DFT results

At the anisotropic Eliashberg theory in r²SCAN level, tetragonal Sc₄AsSe₃ in I4/mmm shows a superconducting temperature by anisotropic Eliashberg theory in r2SCAN, with any correction for spin-orbit coupling of 0.7 K.
At the the Boltzmann equation for a metal (r²SCAN, scaled by Ziman's formula, with PBEsol's spin-orbit correction) level, Ta4MoC4 in I4/m shows a phonon-limited resistivity at 77 K by Ziman's formula in r2SCAN, with any correction for spin-orbit coupling of 3.80 μΩ cm.
At the r²SCAN level, hexagonal Gd₂Os₃Al in P6₃/mmc shows a formation energy of -0.4 eV/atom.
At the r²SCAN+rVV10 level, rhombohedral Ti₂VMo₂ in R3̄m shows a ratio of the second-greatest to the greatest of the three principal plasma energies of 0.95, a share of sunlight that a flat surface absorbs of 35 %, a transmittance of daylight through a film 10 nm thick of 16 %, a plasmonic quality −ε1/ε2 at 633 nm of 0.04, a reflectance at 633 nm of 59 % and a contrast of the reflectance between polarisations at 633 nm of 3 points.
According to r²SCAN, cubic magnesium dioxide has a lattice thermal conductivity along a at 300 K by the Boltzmann equation in r2SCAN of 39.42 W/(m K), a lattice thermal conductivity along b at 300 K by the Boltzmann equation in r2SCAN of 39.42 W/(m K), a lattice thermal conductivity along c at 300 K by the Boltzmann equation in r2SCAN of 39.42 W/(m K), a free path beyond which half of the heat is carried at 300 K by the Boltzmann equation in r2SCAN of 34.8 nm, a mean lattice thermal conductivity with one isotope of each element at 300 K by the Boltzmann equation in r2SCAN of 41.96 W/(m K) and a share of the heat-carrying phonons' scattering that is by four-phonon collisions at 300 K by the Boltzmann equation in r2SCAN of 7.2 %.
According to r²SCAN, Ag3Al4 in C2/m has a density of 6.19 g/cm³, an energy above competing phases of 73 meV/atom, a cohesive energy of 3.25 eV/atom and a states at Fermi level of 0.35 per eV per atom.
According to Boltzmann equation in the hybrid HSE06, monoclinic Al₄SiO₈ in C2/m has a share of the lattice thermal conductivity that is tunnelling between modes at 300 K by the Boltzmann equation in HSE06 of 1.94 %, a ratio of the best direction's lattice thermal conductivity to the worst's at 300 K by the Boltzmann equation in HSE06 of 2.48, a lattice thermal conductivity in its worst direction at 300 K by the Boltzmann equation in HSE06 of 17.25 W/(m K), a mean width of the phonons, as a share of their frequency, at 300 K by the Boltzmann equation in HSE06 of 1.00 % and a mean lattice thermal conductivity in HSE06 at 300 K of 28.3 W/(m K).
According to r²SCAN, CsPb12 in R-3 has a density of 10.01 g/cm³, an energy above competing phases of 69 meV/atom, a cohesive energy of 2.66 eV/atom and a states at Fermi level of 0.50 per eV per atom.